According to DD-RSH-CAM, C₅H₅BO₄ (space group P2₁/c, no. 14) (-2.4% biaxial strain in the (001) plane) has a computed minimum direct energy gap of 5.268 eV.
At the HSE06+D3(BJ) level, InAsS (space group C2/m, no. 12) shows a computed minimum direct energy gap of 2.040 eV and a hole conductivity effective mass (directional harmonic mean) of 0.834 m_0.
At the HSE06 level, Al2Ga2Sb3As (space group P3m1) shows a computed minimum direct energy gap of 0.633 eV and a median optical transition energy of 4.065 eV.
At the HSE06 level, ordered Ga₀.₅Al₀.₅Sb (space group Pmm2, no. 25) shows a computed minimum direct energy gap of 1.264 eV.